Calculated properties

| Formula | Symmetry | Method | Highest polar longitudinal frequency [cm-1] |
|---|---|---|---|
| orthorhombic Cs2SnAs2 | Ibam, #72 | r2SCAN and r2SCAN+rVV10 | 231 |